{"compound": "Sc2STe2", "space_group": "Cm", "method": "r2SCAN+D3(BJ)", "cell length a [angstrom]": 14.53, "lattice constant b [angstrom]": 3.737, "c-axis length [angstrom]": 10.02, "density ρ [g/cm3]": 4.681, "mean nearest-neighbor separation [angstrom]": 2.709, "lattice parameter β (conventional cell) [°]": 100.4}
{"compound": "lacunar spinel GaMo4S8", "space_group": "F-43m", "method": "DFT-PBEsol", "cell length a [angstrom]": 9.665, "observed": "a = 9.73 Å (single crystal, X-ray diffraction)"}
{"compound": "Al2Pt3Sr", "space_group": "P6/mmm", "system": "silicon incorporated on the aluminum sublattice, Si doping level: 16.7%", "method": "DFT-r2SCAN", "cell length a [angstrom]": 5.686, "c-axis length [angstrom]": 3.879, "average of the 6 shortest interatomic distances from the doping site [angstrom]": 2.472, "relative change in volume per atom [%]": -0.758}
{"compound": "CuNi2Ru", "space_group": "R3m", "method": "DFT-r2SCAN", "cell length a [angstrom]": 2.562, "c-axis length [angstrom]": 24.75, "density ρ [g/cm3]": 9.981, "mean nearest-neighbor separation [angstrom]": 2.492, "min. internuclear distance [angstrom]": 2.463}
{"compound": "Zn2Hg2CdS5", "space_group": "R3m", "system": "bismuth incorporated on the cadmium sublattice, 1 out of 4", "method": "DFT-r2SCAN", "cell length a [angstrom]": 4.006, "c-axis length [angstrom]": 50.95, "average of the 4 shortest interatomic distances from the doping site [angstrom]": 2.688, "relative change in volume per atom [%]": 1.756}
{"compound": "MgO8Cl2", "space_group": "P21/c", "system": "S substituting for O (site 4 of 4), 1 in 32", "method": "DFT-r2SCAN", "cell length a [angstrom]": 4.959, "lattice constant b [angstrom]": 8.365, "c-axis length [angstrom]": 7.981, "mean separation between the doped site and its nearest neighbour (NN) [angstrom]": 1.965, "relative change in volume per atom [%]": 4.096}
{"compound": "AlNb2C MAX phase", "space_group": "P63/mmc", "system": "cadmium incorporated on the aluminum sublattice, 1 out of 8", "method": "DFT-r2SCAN", "cell length a [angstrom]": 3.111, "c-axis length [angstrom]": 14.05, "average of the 12 shortest interatomic distances from the doping site [angstrom]": 3.020, "relative change in volume per atom [%]": 1.055}
{"compound": "ReZnF6", "space_group": "R-3", "system": "silver incorporated on the zinc sublattice, 1 out of 4", "method": "DFT-r2SCAN", "cell length a [angstrom]": 5.071, "c-axis length [angstrom]": 14.30, "average of the 6 shortest interatomic distances from the doping site [angstrom]": 2.297, "relative change in volume per atom [%]": 2.380}
{"compound": "CdMgSeTe", "space_group": "R3m", "method": "DFT-PBEsol", "cell length a [angstrom]": 4.410, "c-axis length [angstrom]": 21.54, "density ρ [g/cm3]": 4.713, "mean nearest-neighbor separation [angstrom]": 2.667, "average distance from Cd to its 4 nearest neighbors [angstrom]": 2.736}
{"compound": "AlIn3AsSb3", "space_group": "Pmm2", "system": "germanium incorporated on the aluminum sublattice, 1 out of 4", "method": "DFT-r2SCAN", "cell length a [angstrom]": 4.526, "lattice constant b [angstrom]": 8.984, "c-axis length [angstrom]": 6.294, "average of the 4 shortest interatomic distances from the doping site [angstrom]": 2.688, "relative change in volume per atom [%]": 0.795}
{"compound": "GaTiMg2", "space_group": "P4/mmm", "method": "DFT-r2SCAN", "cell length a [angstrom]": 4.058, "c-axis length [angstrom]": 4.320}
{"compound": "BiSrLi", "space_group": "P4/nmm", "method": "DFT-PBEsol", "cell length a [angstrom]": 4.786, "c-axis length [angstrom]": 7.461, "density ρ [g/cm3]": 5.898, "mean nearest-neighbor separation [angstrom]": 3.071, "min. internuclear distance [angstrom]": 2.918}